First-principles data

* RhAuF$_4$ [#65]: DFT (LDA) computed VBM–CBM gap 0.00 eV
* Nb$_3$ZrC$_2$N$_2$ [#156], in the TaNb$_3$C$_2$N$_2$ lattice: r2SCAN+SOC computed VBM–CBM gap 0.00 eV
* SnSi$_7$ [#38]: DFT-PBEsol (remark: doubtful: the gap is so narrow that the bands may be crossed or inverted) computed VBM–CBM gap 0.07 eV
* Ga$_3$AsN$_2$ [#36]: SOGGA computed VBM–CBM gap 1.35 eV